According to r2SCAN+rVV10, an O vacancy near the SiO$_{2}$/polar-GaN interfaces (6.1 Å into the amorphous SiO2 from interface 1, the Ga face, (0001), of GaN against SiO2, total charge 0, reaction: Si-Si + a free H atom → Si• + H-Si, or a bridge of H) (remark: one path at one site in one model; not checked against measurements) has an energy of the final state relative to the neutral site alone and a free H atom of -2.08 eV.